Simulation summary

PBE0-D3(BJ)/SMD//B3LYP-D4 with no outer waters run on aqueous conversion of [Ru(C2H4N4)(H2O)5]³⁺ (octahedral, doublet, ligand bound by 1 ring N, protonated at ring N) to [Ru(C2H5N4)(OH)(H2O)4]³⁺ (octahedral, doublet, ligand bound by 1 ring N, protonated at ring N ×2), balanced by liquid water; ligand, in any protonation state: 3-amino-1,2,4-triazole (remark: not checked against measurements) finished: standard Gibbs energy change at 25 °C = 2.5 kJ/mol
ωB97M-V//r2SCAN+rVV10 run on a-SiO2 with a surface OH coverage of 4.1 per nm², reaction MoOF4 → MoOF3* + F* at a full inhibitor layer of (dimethylamino)trimethylsilane (bound by SiMe3(NMe2) + H* → SiC3H9* + C2H7N; 2.8 per nm²), 1.45 nm² periodic slab model (remark: not checked against measurements; an unconfirmed saddle; one patch of a glass that a learned potential made; the slab has a lower form) finished: transition-state energy (relative to the separated reactants) = 0.44 eV, activation barrier (from the adsorbed state) = 0.93 eV, shift of the transition-state energy by the inhibitor (inhibited less uninhibited surface, each at its best site) = 0.67 eV